cleavage of Si3H8* into SiH3SiHSiH3* + H* on a TaSi2(10-12) slab terminated by Si and pre-covered by 7.9 CH3 per nm² (surface cell area 1.53 nm²) was studied in r²SCAN+rVV10//rev-vdW-DF2 (remark: the same calculation in rev-vdW-DF2 missed its lab check on clean surfaces' barriers; the layer has a lower arrangement that the search missed; the saddle has no imaginary mode on a rigid slab; the surface itself rearranges; counts from the reactant's rearranged layer; the top may be too high, as its layer is in a higher form than the reactant's; the saddle is mainly another motion than the bond's breaking; it binds differently on the clean surface; further bonds break past the saddle), where its difference in gas-referenced transition-state energy between the covered and clean surfaces (covered − clean) equals 2.14 eV. Within HSE06 at r²SCAN's lattice, the O–N complex (O_P–N_P) in GaP (C1 geometry, q = -1) (remark: the cell may be too small) is found to have a mean bond length d_O–Ga from the defect O to its 2 nearest Ga atoms (64-atom host supercell, 1×1×1 k-mesh) of 1.931 angstrom and a mean bond length d_N–Ga from the defect N to its 4 nearest Ga atoms (64-atom host supercell, 1×1×1 k-mesh) of 2.043 angstrom. gaseous Pt(NH2)2F4 was studied in PBE0-D3(BJ)//ωB97X-D3(BJ) (remark: spin-contaminated; a species has a lower, rearranged form), where its E(triplet) − E(singlet) equals 6.8 kJ/mol. a free-standing (011) slab of polar orthorhombic (Pca21) ZrO2 with 8 cation layers (polar c axis, 1 NH substituting for O per face in a 38 Å² surface cell) was studied in r²SCAN+rVV10 (remark: not checked against measurements; it may have no barrier to the lower form; only metastable), where its ratio of mid-film to bulk polar displacement along the bulk polar direction equals 49 %, its magnitude of the in-plane cation off-centering relative to the anions at the slab center equals 0.144 angstrom and its polar displacement of cations relative to anions at the film center, toward the positive surface equals 0.059 angstrom.